1. Cu (111), bare, reaction Ru(tmm)(CO)3 → Ru(tmm)(CO)2* + CO* (Ru(tmm)(CO)3 = tricarbonyl(trimethylenemethane)ruthenium) at a full inhibitor layer of HCOOH (bound by HCOOH → CHO2* + ½ H2; 6.7 per nm²), less one molecule per cell,, 1.48 nm² slab cell, gas phase at 10 Pa: transition-state theory on optB88-vdW//r2SCAN+rVV10 (remark: not checked against measurements; from a constrained structure, not a true saddle; the inhibitors move aside, over an unknown barrier; the product can fall back, so it assumes a further step that takes 1 s; the top may be a constrained point on the way into the layer; with estimated vibrations) log10 of the net rate per site in s⁻¹, ignoring competing reactions (150 °C) -13.2, log10 of the net rate per site in s⁻¹, ignoring competing reactions (250 °C) -13.2, log10 of the net rate per site in s⁻¹, ignoring competing reactions (350 °C) -13.2
2. a-HfO2 with an OH site density of 6.7 sites/nm², reaction HfCl4 → HfCl3* + Cl* at a full inhibitor layer of butyl(dimethylamino)dimethylsilane (bound by SiMe2(nBu)(NMe2) + H* → SiC6H15* + C2H7N; 2.5 per nm²), less one molecule per cell,, 1.19 nm² slab cell, gas phase at 10 Pa: transition-state theory on optB88-vdW//r2SCAN+rVV10 (remark: not checked against measurements; an unconfirmed saddle; one patch of a glass that a learned potential made; the product can fall back, so it assumes a further step that takes 1 s; with estimated vibrations) log10 of the net rate per site in s⁻¹, ignoring competing reactions (150 °C) -7.4, log10 of the net rate per site in s⁻¹, ignoring competing reactions (250 °C) -5.9, log10 of the net rate per site in s⁻¹, ignoring competing reactions (350 °C) -5.5
3. a-Al2O3 with an OH site density of 7.2 sites/nm², reaction Si2H6 → SiH2(SiH3)* + H* (with one of the surface's OH pulled off it and onto the Si, so that the unit has no bond to the surface), 1.11 nm² surface unit cell: r2SCAN+rVV10 (remark: a product has no bond to the surface, and might desorb; one patch of a glass that a learned potential made; the slab has a lower form) length of the new Si-O bond in the product 1.67 Å, length of the new H-Al bond in the product 1.60 Å
4. AlN(0001), with NH2 on three in four of the top Al atoms and NH3 on the rest, carrying the product of Ru(chd)(CO)3 → Ru(chd)(CO)2* + CO, reaction Ru(chd)(CO)2* + H2 → Ru(chd)(CO)(H2)* + CO (with further changes of bonds), 1.00 nm² surface unit cell: optB88-vdW//r2SCAN+rVV10 (remark: not checked against measurements; a higher saddle may lie on the way; other bonds change too; the ligand could probably leave far faster unaided; the polar slab has an unscreened field; the reference surface relaxed to a lower form; the saddle may be that of another motion; the surface rearranged as it relaxed) largest barrier from a minimum on the path itself 2.51 eV
5. Si(110) surface with each topmost Si atom capped by one hydrogen atom, Si3H8 adsorbed, 1.25 nm² surface unit cell: HSE06-D3(BJ)//r2SCAN+rVV10 (remark: not checked against measurements) molecular adsorption energy (negative if bound) -0.50 eV
6. α-cristobalite SiO2(101) with a surface Si-H density of 4.9 nm⁻², Mo(CO)6 adsorbed, 1.63 nm² surface unit cell: transition-state theory on ωB97M-V//r2SCAN+rVV10 (remark: not checked against measurements) log10 of the rate constant of molecular desorption in s⁻¹ (150 °C) 12.5
7. amorphous MoO3 surface bearing 4.1 OH groups per square nanometer, a model of the native oxide on Mo metal, reaction O-H* + RuCp2 → O-Ru(C5H5)* + CpH (RuCp2 = bis(cyclopentadienyl)ruthenium), 1.46 nm² slab cell, gas phase at 10 Pa: transition-state theory on optB88-vdW//r2SCAN+rVV10 (remark: r2SCAN+rVV10 missed its lab check on sticking probabilities; a structure isn't fully relaxed; an electron probably moves on adsorption; an upper limit; from a constrained structure, not a true saddle; its electronic state is in doubt; one patch of a glass that a learned potential made; the adsorbed molecule is an ion; with estimated vibrations) log10 of the net rate per site in s⁻¹, ignoring competing reactions (150 °C) -11.3, log10 of the net rate per site in s⁻¹, ignoring competing reactions (250 °C) -8.3, log10 of the net rate per site in s⁻¹, ignoring competing reactions (350 °C) -7.0, log10 of the net rate per site in s⁻¹, ignoring competing reactions (450 °C) -6.0
8. OH-terminated hexagonal La2O3(0001) at a coverage of 10.0 OH nm⁻², reaction [C4H9S]* + Ru(EtCp)2 → EtCp* + [C4H9S]Ru(EtCp) (Ru(EtCp)2 = bis(ethylcyclopentadienyl)ruthenium) at a full inhibitor layer of butanethiol (bound by BuSH + OH* → C4H9S* + H2O; 5.8 per nm²), 1.20 nm² slab cell, gas phase at 10 Pa: transition-state theory on optB88-vdW//r2SCAN+rVV10 (remark: not checked against measurements; crowded by its periodic images; from a constrained structure, not a true saddle; the final products' energy is unknown; the slab has a lower form; the surface has many forms, and lower ones may exist; with estimated vibrations) log10 of the net rate per site in s⁻¹, ignoring competing reactions (150 °C) -120.4, log10 of the net rate per site in s⁻¹, ignoring competing reactions (250 °C) -97.7, log10 of the net rate per site in s⁻¹, ignoring competing reactions (350 °C) -82.2
9. bare Mo(110), reaction [C4H9S]* + MoO2Cl2 → Cl* + [C4H9S]MoO2Cl* at a full inhibitor layer of butanethiol (bound by BuSH → C4H9S* + ½ H2; 5.9 per nm²), less one molecule per cell,, 1.54 nm² cell, gas at 10 Pa: transition-state theory on rev-vdW-DF2//r2SCAN+rVV10 (remark: not checked against measurements; from a constrained structure, not a true saddle; the adsorbed precursor is ionized, so this holds only at about one per cell; the top may be a constrained point on the way into the layer; the top of the way in, as none of the reaction's own was located; with estimated vibrations) log10 of the net rate per site in s⁻¹, ignoring competing reactions (250 °C) -2.3, log10 of the net rate per site in s⁻¹, ignoring competing reactions (400 °C) -1.9, log10 of the net rate per site in s⁻¹, ignoring competing reactions (550 °C) -1.6
10. hydroxylated (-111) surface of monoclinic ZrO2, with 4.5 bridging OH groups per nm², reaction [C4H9S]* + Zr(NMe2)4 → NMe2* + [C4H9S]Zr(NMe2)3 (Zr(NMe2)4 = tetrakis(dimethylamido)zirconium) at a full inhibitor layer of butanethiol (bound by BuSH + OH* → C4H9S* + H2O; 3.0 per nm²), less one molecule per cell,, 1.33 nm² slab cell, gas phase at 10 Pa: transition-state theory on optB88-vdW//r2SCAN+rVV10 (remark: not checked against measurements; no saddle was found; the adsorbed product is only the whole precursor, with a bridging ligand; the products lie above the transition state; with estimated vibrations) log10 of the net rate per site in s⁻¹, ignoring competing reactions (150 °C) -3.0, log10 of the net rate per site in s⁻¹, ignoring competing reactions (250 °C) -1.7, log10 of the net rate per site in s⁻¹, ignoring competing reactions (350 °C) -0.9
11. OH-terminated disordered RuO2 layer on Ru(0001) at 3.8 OH/nm², modelling native ruthenium oxide, reaction C3H9OSi* + H2O → C3H10OSi + OH* at a full inhibitor layer of (dimethylamino)trimethylsilane (bound by SiMe3(NMe2) + H* → SiC3H9* + C2H7N; 2.5 per nm²), 1.57 nm² surface unit cell: r2SCAN+rVV10 (remark: one patch of a glass that a learned potential made) Bader charge of the reacting H atom at the transition state 0.62 e
12. Ru (0001), bare, bis(ethylcyclopentadienyl)ruthenium adsorbed on a full inhibitor layer of butyl(dimethylamino)dimethylsilane (bound by SiMe2(nBu)(NMe2) → SiC8H20N* + ½ H2; 1.9 per nm²), less one molecule per cell,, 1.57 nm² slab cell, gas phase at 10 Pa: transition-state theory on optB88-vdW//r2SCAN+rVV10 (remark: not checked against measurements; the inhibitors move aside, over an unknown barrier; with estimated vibrations) log10 of the equilibrium fractional coverage by the intact molecule, ignoring reactions (250 °C) -1.8
13. clean (100)-oriented TiN surface, reaction RuCpEt(CO)2 → Ru(C5H5)(CO)2* + Et* (RuCpEt(CO)2 = dicarbonyl(cyclopentadienyl)(ethyl)ruthenium) at a full inhibitor layer of aniline (bound by aniline → C6H6N* + ½ H2; 4.5 per nm²), 1.78 nm² surface unit cell: rev-vdW-DF2//r2SCAN+rVV10 (remark: not checked against measurements; from a constrained structure, not a true saddle; the inhibitors move aside, over an unknown barrier) transition-state energy (relative to the separated reactants) 4.25 eV, activation barrier (from the adsorbed state) 4.66 eV, shift of the transition-state energy by the inhibitor (inhibited less uninhibited surface, each at its best site) 4.30 eV
14. hydroxylated rutile SnO2(110), with 4.7 terminal OH and 4.7 bridging OH per nm², reaction O-H* + MoF6 → O-MoF5* + HF, 1.29 nm² surface unit cell: rev-vdW-DF2//r2SCAN+rVV10 (remark: r2SCAN+rVV10 missed its lab check on barriers; a lower path may exist; a proton moves first, over the path's highest saddle; includes a surface proton's move; other bonds change too; sensitive to the slab's thickness) activation barrier (from the adsorbed state) 0.24 eV
15. bare W(110), reaction Hf(MeCp)2Me2 → C14H19Hf* + H* (by C-H scission; Hf(MeCp)2Me2 = dimethylbis(methylcyclopentadienyl)hafnium) at a full inhibitor layer of acetylacetone (enol) (bound by Hacac → C5H7O2* + ½ H2; 2.7 per nm²), 1.48 nm² cell, gas at 10 Pa: transition-state theory on optB88-vdW//r2SCAN+rVV10 (remark: not checked against measurements; a product has no bond to the surface, and might desorb; with estimated vibrations) log10 of the reverse rate constant in s⁻¹ (250 °C) 3.3
16. Co (0001), bare, reaction CoCp2 → C10H9Co* + H* (by C-H scission; CoCp2 = bis(cyclopentadienyl)cobalt) at a full inhibitor layer of aniline (bound by aniline → C6H6N* + ½ H2; 2.0 per nm²), less one molecule per cell,, 1.47 nm² slab cell, gas phase at 10 Pa: transition-state theory on optB88-vdW//r2SCAN+rVV10 (remark: not checked against measurements; an unconfirmed saddle; with estimated vibrations) Arrhenius activation energy of the reaction from the adsorbed state (250 °C) 0.23 eV, log10 of the reaction probability per collision (250 °C) 0.0